Simulation summary

## InAg₃O₂ (R3̄m)
SevenNet-0 (machine-learned potential) results
single-crystal elastic constant C44: 3.05 GPa

## Cd₅HgSe₅Te (P3m1)
Stillinger-Weber (force field) results
single-crystal elastic constant C44: 24.09 GPa

## Ba₂TaOsO₆ (P4/mmm)
MACE-MPA-0 (machine-learned potential) results
single-crystal elastic constant C44: 73.41 GPa
Poisson's ratio from the Hill-averaged bulk and shear moduli: 0.324
polycrystalline longitudinal sound velocity: 5.390 km s⁻¹
transverse elastic wave velocity in the polycrystal: 2.753 km s⁻¹
Debye temperature derived from elastic moduli: 381.7 K

## Sc5FeN6 (P-3m1)
PET-OMat-S (machine-learned potential) results
single-crystal elastic constant C44: 140.9 GPa
Poisson's ratio from the Hill-averaged bulk and shear moduli: 0.206
polycrystalline longitudinal sound velocity: 9.086 km s⁻¹
transverse elastic wave velocity in the polycrystal: 5.529 km s⁻¹
Debye temperature derived from elastic moduli: 822.8 K

## InBNSb (P3m1)
PET-OMat-S (machine-learned potential) results
single-crystal elastic constant C44: 23.81 GPa
Poisson's ratio from the Hill-averaged bulk and shear moduli: 0.286
polycrystalline longitudinal sound velocity: 4.697 km s⁻¹
transverse elastic wave velocity in the polycrystal: 2.572 km s⁻¹
Debye temperature derived from elastic moduli: 326.9 K

## SnSi5 (P3m1)
GFN1-xTB (tight binding) results
single-crystal elastic constant C44: 30.62 GPa

## GaP (P6₃mc), on the lattice of InP
GFN1-xTB (tight binding) results
single-crystal elastic constant C44: 25.82 GPa
Poisson's ratio from the Hill-averaged bulk and shear moduli: 0.133
polycrystalline longitudinal sound velocity: 4.637 km s⁻¹
transverse elastic wave velocity in the polycrystal: 3.017 km s⁻¹
Debye temperature derived from elastic moduli: 329.5 K
experiment: unstrained GaP (F-43m): Poisson's ratio 0.31 (single crystal), longitudinal speed of sound 6.3 km/s, transverse speed of sound 3.75 km/s; unstrained GaP (cubic, F-43m): Debye temperature 445 K (300 K)

## L12 NbRu₃
PBEsol results
single-crystal elastic constant C44: 187.5 GPa
Poisson's ratio from the Hill-averaged bulk and shear moduli: 0.294
polycrystalline longitudinal sound velocity: 6.505 km s⁻¹
transverse elastic wave velocity in the polycrystal: 3.516 km s⁻¹
Debye temperature derived from elastic moduli: 481.8 K

## InGa₂AlTe₄ (P3m1)
PET-OMat-S+D3(BJ) (machine-learned potential) results
single-crystal elastic constant C44: 9.02 GPa

## Ga₆P₂AsSb₃ (P3m1)
PBEsol results
remark: doubtful
single-crystal elastic constant C44: 32.65 GPa
Poisson's ratio from the Hill-averaged bulk and shear moduli: 0.249
empirical-model Hv: 5.621 GPa
polycrystalline longitudinal sound velocity: 4.643 km s⁻¹
transverse elastic wave velocity in the polycrystal: 2.684 km s⁻¹
Debye temperature derived from elastic moduli: 304.8 K

## ZrO₂ (P4₂/nmc)
PET-OMAD-S+D3(BJ) (machine-learned potential) results
single-crystal elastic constant C44: 52.04 GPa
Poisson's ratio from the Hill-averaged bulk and shear moduli: 0.294
polycrystalline longitudinal sound velocity: 7.071 km s⁻¹
transverse elastic wave velocity in the polycrystal: 3.818 km s⁻¹
Debye temperature derived from elastic moduli: 572.9 K
experiment: Poisson's ratio 0.31 (tetragonal, TZP ceramic); ZrO2 (phase not stated): longitudinal speed of sound 7020 m/s (ceramic, sample density 5.70 g/cm3), transverse speed of sound 3660 m/s (ceramic, sample density 5.70 g/cm3)

## Pd₄FePt₃ (I4/mmm)
EAM (force field) results
single-crystal elastic constant C44: 95.99 GPa